Calculated properties

crystal, case, theory, remark, result
amorphous HfO₂ on an amorphous SiO₂ substrate, Si atom (bonded to 4 O at 1.57 to 1.64 Å; bonded to the added O; 0.3 Å into the amorphous SiO2 from the interface) at interstitial O (charge -2; 1.1 Å into the amorphous HfO2 from the interface) in a stack, HSE06 ΔSCF, atoms' shifts narrowly missed their lab check; one small model of the interface; the frozen core made Si's shifts 12% too large in test molecules, core-level shift (CLS) of Si 2p from its mean binding energy inside the pristine (defect-free) amorphous SiO₂ -1.92 eV
HfO₂/SiO₂/Si(001), Si atom (bonded to 3 O at 1.66 to 1.67 Å and 1 Hf at 3.08 Å; 1.4 Å from the defect's centre; 2.6 Å into the amorphous SiO2 from the Si/SiO2 interface at the channel's lower face) at an O vacancy (charge 0; 2.6 Å into the amorphous SiO2 from the SiO2/HfO2 interface nearest the channel's lower face) in a stack, r2SCAN ΔSCF on HSE06 geometries, atoms' shifts narrowly missed their lab check; one small model of the interface; the frozen core made Si's shifts 12% too large in test molecules; includes this model's interface dipole, Si 2p CLS vs. the average BE inside defect-free Si 1.45 eV
Si(110)–SiO₂ interface, Si atom (bonded to 3 Si at 2.36 to 2.51 Å; 2.1 Å from the defect's centre; 8.9 Å into the Si from the interface) at a Si vacancy (charge 0; 8.6 Å into the Si from the interface) in a stack, r2SCAN ΔSCF on HSE06 geometries, atoms' shifts narrowly missed their lab check; one small model of the interface; the frozen core made Si's shifts 12% too large in test molecules, Si 2p CLS vs. the average BE inside defect-free Si 0.04 eV